Calculated properties

When CrMo2C2 [#166] is calculated with SevenNet-l3i5 (machine-learned potential), the Voigt–Reuss–Hill shear modulus is 89.98 GPa, the Young's modulus (Voigt–Reuss–Hill average) is 245.6 GPa, the stiffness matrix element C11 is 405.1 GPa, the stiffness matrix element C12 is 218.7 GPa, the stiffness matrix element C13 is 259.2 GPa and the stiffness matrix element C33 is 462.2 GPa.

We ran r2SCAN on MnNiS2O8 [#164] and found that its Voigt–Reuss–Hill shear modulus is 38.29 GPa, its Young's modulus (Voigt–Reuss–Hill average) is 102.5 GPa, its stiffness matrix element C11 is 208.9 GPa, its stiffness matrix element C12 is 92.07 GPa, its stiffness matrix element C13 is 67.71 GPa and its stiffness matrix element C33 is 122.6 GPa.